First-principles data

amorphous Al₂O₃ sandwiched between Mo(110) electrodes with 6.2 additional O atoms/nm², interstitial N (1.3 Å outside the electrode's outer plane; nearest its centre are N at 0.0 Å, Al at 1.9 Å and Mo at 2.0 Å) in a stack by PBEsol on r2SCAN geometries (remark: atoms' shifts narrowly missed their lab check; one small model of the interface; the stack has a lower, rebuilt form; includes a wider rearrangement of the stack) -> initial-state O 1s binding-energy shift caused by the defect (one atom 3.5 Å from the defect's centre) 0.04 eV, initial-state Mo 3d binding-energy shift caused by the defect (one atom 3.5 Å from the defect's centre) 0.05 eV, initial-state Al 2p binding-energy shift caused by the defect (one atom 3.6 Å from the defect's centre) -0.44 eV
a-Al₂O₃/a-InGaZn₄O₇ stack, C on O's site with added H (charge +3; 1.8 Å into the amorphous InGaZn4O7 from the interface; nearest its centre are C at 0.6 Å, H at 0.6 Å and O at 1.5 Å) in a stack by PBEsol on HSE06 geometries (remark: atoms' shifts narrowly missed their lab check; one small model of the interface; includes a wider rearrangement of the stack; a lower structure may be missing) -> initial-state O 1s binding-energy shift caused by the defect (one atom 3.1 Å from the defect's centre) 1.09 eV, initial-state Zn 2p binding-energy shift caused by the defect (one atom 3.2 Å from the defect's centre) 1.15 eV, initial-state O 1s binding-energy shift caused by the defect (one atom 3.2 Å from the defect's centre) 0.30 eV, initial-state O 1s binding-energy shift caused by the defect (one atom 3.4 Å from the defect's centre, the lower in value of 2 sorts there) 0.26 eV, initial-state O 1s binding-energy shift caused by the defect (one atom 3.4 Å from the defect's centre, the higher in value of 2 sorts there) 0.75 eV, initial-state O 1s binding-energy shift caused by the defect (one atom 3.5 Å from the defect's centre, the 3rd highest in value of 3 sorts there) 0.25 eV
a-HfO₂/a-InGaZnO₄ stack, O vacancy with added 2 F (charge +2; 0.9 Å into the amorphous HfO2 from the interface; nearest its centre are O at 0.8 Å, Hf at 1.8 Å and F at 1.9 Å) in a stack by PBEsol on HSE06 geometries (remark: atoms' shifts narrowly missed their lab check; one small model of the interface; includes a wider rearrangement of the stack; atoms move off their sites) -> initial-state O 1s binding-energy shift caused by the defect (one atom 5.3 Å from the defect's centre) 2.66 eV
HfO2 on Si(001), O vacancy (charge +2; 4.2 Å into the amorphous HfO2 from the interface; nearest its centre are O at 0.1 Å, Hf at 2.0 Å and Hf at 2.1 Å) in a stack by PBEsol on HSE06 geometries (remark: atoms' shifts narrowly missed their lab check; one small model of the interface; includes a wider rearrangement of the stack; atoms move off their sites; the defect has rebonded away from its first site; not converged with the cell's size) -> initial-state O 1s binding-energy shift caused by the defect (one atom 0.1 Å from the defect's centre) 0.38 eV, initial-state Hf 4f binding-energy shift caused by the defect (one atom 2.0 Å from the defect's centre) 0.48 eV, initial-state Hf 4f binding-energy shift caused by the defect (one atom 2.1 Å from the defect's centre) 0.36 eV, initial-state Hf 4f binding-energy shift caused by the defect (one atom 2.2 Å from the defect's centre) 0.44 eV, initial-state O 1s binding-energy shift caused by the defect (one atom 2.7 Å from the defect's centre, the lower in value of 2 sorts there) 0.41 eV, initial-state O 1s binding-energy shift caused by the defect (one atom 2.7 Å from the defect's centre, the higher in value of 2 sorts there) 0.84 eV